Within GGA-PBE, tetragonal LaYNi2O6 in P4/mmm is found to have a volume of 10.9 Å3/atom.